Computed values

| Formula | Space group | Case | Theory | Volume per atom [A^3/atom] |
|---|---|---|---|---|
| Ge7Si9 | Pm | -2.4% biaxial strain in the (010) plane | Tersoff (force field) | 20.4 |